Calculations on B1 scandium antimonide with r2SCAN yield an average DOS within approximately ±0.2 eV of the Fermi level of 0.145 states/eV per atom.

With HSE06, we obtain for CaLaCo4As4 [P4/mmm] an E_f of -0.66 eV atom⁻¹.

Calculations on CsRbLi2GeO4 [#2] (lattice parameters set to CsRbLi2SiO4 values) with PBEsol (remark: doubtful) yield a harmonic average of the effective mass of holes over crystal directions of 3.637 m_0.

Calculations on TaW6Mo [P4/mmm] with PBEsol yield a lowest q = 0 optical phonon frequency ν_opt (minus sign if imaginary) of 131.0 cm^-1.

With PET-OMat-S (machine-learned potential), we obtain for U2OsC2 [#139] ((001)-plane biaxial strain: +2.4%) (remark: without LO-TO splitting) an ω_max(Γ) of 622 cm^-1.

Calculations on SnTeSe [Pmn21] with PBEsol yield a computed E_gap of 0.00 eV.

With SevenNet-0+D3(BJ) (machine-learned potential), we obtain for Ga6AlP6As [R3m] a C44 of 25.13 GPa, a Poisson's ratio ν_H in the Hill approximation of 0.339, a hardness (Vickers, empirical estimate) of 4.230 GPa, a longitudinal sound velocity v_l (polycrystalline) of 5.307 km s⁻¹, a transverse wave speed c_T in a polycrystalline solid of 2.618 km s⁻¹ and a Debye temperature Θ_D from the average sound velocity of 319.8 K.

Calculations on Ti5Cu6Al [Immm] with optB88-vdW+SOC yield a computed E_gap of 0.00 eV.

With EAM (force field), we obtain for Co5AlCu [I4mm] (remark: doubtful: it relaxed to a cell whose proportions differ from the given one's by over 8%) a C44 of 74.49 GPa, a Poisson's ratio ν_H in the Hill approximation of 0.327, a longitudinal sound velocity v_l (polycrystalline) of 4.926 km s⁻¹, a transverse wave speed c_T in a polycrystalline solid of 2.497 km s⁻¹ and a Debye temperature Θ_D from the average sound velocity of 364.8 K.

With rVV10, we obtain for HfSnS2Se2 [C2/m] an E_f of -0.86 eV atom⁻¹.

Measurements on unstrained Cs2ReF6 (trigonal, P-3m1) find a = 6.32, c = 4.99 Å. With r2SCAN, we obtain for cesium hexafluororhenate(IV) (Cs2ReF6) [#164] ((0001)-plane biaxial strain: -0.75%) an a-axis lattice constant of 6.249 Å, a lattice parameter c of 4.986 Å, a mass per unit volume of 5.574 g/cc, a mean nearest-neighbor separation of 2.228 Å, a shortest F–neighbor distance in the first coordination shell of 1.975 Å and a longest F bond length in the first coordination shell of 1.975 Å.

Calculations on Cd2GeS4 [#121] with r2SCAN yield an effective mass of electrons of 0.24 m_0.